Calculated properties

Task: estimate the r2SCAN result for fcc Ag symmetric tilt Σ5 (310)/[001] GB with Ni solute (substitutional at an Ag site 3.1 Å from the GB plane, one solute per 1.07 nm²) (remark: this method missed its lab check).
Answer: ΔE_seg (bulk Ag substitutional reference, negative = exothermic segregation) 0.03 eV